Q: What does DFT-PBE give for Ni7Pd (Pmmm, No. 47) (under biaxial strain of -0.75% in the (001) plane)?
A: The d_max from Ni to its first coordination shell is 2.894 Å and the ε⊥ (normal to the (001) plane) is 0.703 %.

Task: estimate the DFT-PBE result for tetragonal PbTiO3 (P4mm) (remark: without LO-TO splitting).
Answer: highest-frequency Γ mode without LO–TO splitting 749 1/cm
Measurements on it find a highest zone-centre phonon of 794 cm⁻¹ (tetragonal, single crystal, A1(LO3) mode, Raman).

Task: estimate the DFT-PBE result for SbAlP2 (R3m, No. 160) (remark: without LO-TO splitting).
Answer: highest-frequency Γ mode without LO–TO splitting 471 1/cm

Q: What does PBEsol+D3(BJ) give for ordered Hg0.5Zn0.5Se (R3m, No. 160) (remark: without LO-TO splitting)?
A: The highest-frequency Γ mode without LO–TO splitting is 234 1/cm.

Task: estimate the r2SCAN+rVV10 result for HfTe2 (P-3m1, No. 164) (uniaxial strain ∥ [1-100]: -3%).
Answer: mean density of states in a window of roughly ±0.2 eV centred on EF 0.184 states/eV per atom, mean Fermi velocity ⟨vF⟩ 4.447 10⁵ m/s, strain energy per atom 7.116 meV per atom and axial stress under uniaxial loading (tensile positive) -2.459 GPa

Task: estimate the DFT-PBE result for GaAlP2 (R3m) (-1.5% uniaxial strain along [1-100]).
Answer: lattice parameter a 3.854 Å, unit-cell parameter c 19.11 Å, crystal density 3.182 g cm⁻³, average distance from each atom to its closest neighbor 2.369 Å, minimum first-shell coordination distance d_min of Al 2.367 Å and d_max from Al to its first coordination shell 2.381 Å

Q: What does vdW-DF-C09 give for H12CuSiN2O6 (P-1) (remark: doubtful: it includes the strain energy of another functional's geometry)?
A: The formation energy from the elements is -1.1 eV atom⁻¹.

Q: What does rev-vdW-DF2 give for AlNbSe2Te2 (P-6m2)?
A: The volume is 24 A^3/atom.

Q: What does revTPSS give for Sn2Cu3Ni3 (R3m, No. 160) (under an applied pressure of 6 GPa)?
A: The mean density of states in a window of roughly ±0.2 eV centred on EF is 0.435 states/eV per atom.

Task: estimate the DFT-PBE result for Fe3TeO6 (R3) (+0.75% uniaxial strain along [0001]).
Answer: net magnetization 0.4 μ_B/atom

Q: What does DFT-PBEsol give for In2Zr4BO (P-3m1, No. 164) (under an applied pressure of 4 GPa)?
A: The volume is 18 A^3/atom.

Q: What does DFT-HSE06 give for rock-salt LiCl (Fm-3m)?
A: The calculated smallest direct gap is 7.542 eV.
As measured, it has a band gap of 9.5 eV (approximate, exciton absorption not clearly separated, optical absorption).

Task: estimate the HSE06@PBE result for HfGeSi2O8 (I-4m2, No. 119).
Answer: calculated Eg 2.9 eV

Q: What does DFT-PBE give for BiRu3Hf3As2 (P3, No. 143) (+4.5% (0001) biaxial strain, out-of-plane dimension fixed)?
A: The mean density of states in a window of roughly ±0.2 eV centred on EF is 0.587 states/eV per atom.

Q: What does MS2 give for a two-dimensional crystal of MgBr2?
A: The calculated Eg is 5.8 eV.

Task: estimate the DFT-PBE result for ordered Ga0.75Al0.25P (R3m, No. 160) (under an applied pressure of 6 GPa).
Answer: volume 20 A^3/atom